Task: estimate the DFT-PBEsol result for Sn substituting for Ge in GeSi11 in R3 (1 in 4).
Answer: substitution energy 0.5 eV

Q: What does DFT-PBEsol give for the (001) surface of Cd2CuP2O8 in P-1 (13.0 Å film)?
A: The largest on-site spin moment is 0.619 Bohr magnetons.

Q: What does DFT-r2SCAN give for a neutral As-on-P antisite (next to 3 As, 2 Nb and 1 Ta) in Ta2Nb2As5P3 in Cm (36-atom cell, from the pure elements)?
A: The ΔEf is 0.3 eV.

Task: estimate the DFT-r2SCAN result for the (11-20) surface plane of lead cadmium tin telluride (Pb2CdSnTe4) in R3m (11.2 Å slab).
Answer: ionization energy 4.9 eV

Q: What does DFT-PBEsol give for the (110) surface plane of barium calcium zinc arsenide (BaCaZnAs2) in Cmc2_1 (4.2 Å slab)?
A: The computed VBM–CBM gap is 1.3 eV.

Q: What does DFT-HSE06 give for the (001) surface of TaAsTe in Immm (6.4 Å film) (remark: doubtful: it includes the strain energy of another functional's geometry)?
A: The γ_surf is 1.2 J m⁻².

Q: What does OFR2 give for Ti-site Ta in C11b Ti2Pd (1 in every 18 substituted)?
A: The D(E) averaged from about 0.4 eV below to about 0.4 eV above EF is 0.758 states/eV per atom.

Q: What does HSE06+BSE give for the (100) surface of SnS in I4/m (5.5 Å film)?
A: The binding energy Eb of the lowest-energy direct exciton is 0.846 eV and the E_opt (first bright exciton) is 1.204 eV.